DFT results

compound; symmetry; system; measured; method; result
Sr2N; R-3m; (11-20) surface, 7.6 Å film; -; r2SCAN+D3(BJ); IP 2.12 eV
orthorhombic CaCl₂; Pnnm; (001)-oriented surface, 10.3-Å-thick slab; bulk CaCl2 (Pnnm): band gap 10.5 eV (single crystal, XPS and quantum yield); DFT-HSE06; computed direct band gap 6.273 eV